Calculated properties

crystal, system, method, remark, intensity-weighted band center in the harmonic approximation [1/cm], anharmonicity-corrected wavenumber (Morse model) [1/cm], harmonic frequency with H replaced by D [1/cm]
OH-terminated α-cristobalite SiO2(101) with 4.9 single Si-OH groups per nm², "band of the O-H stretch of OH bonded to Si (mixed with the O-H stretch of OH bonded to B and Hf; 2 modes per cell) at the reacting site after the step B-O-H* + HfCl4 → B-O-HfCl3* + HCl (earlier: BCl3 binds at O-H and loses Cl as HCl, then H2O replaces the grafted group's Cl with OH, releasing HCl (twice)), A_cell = 1.6 nm²", r²SCAN+rVV10, such values missed their lab check in r2SCAN+rVV10; the product may have lower forms, 3772, 3583, 2748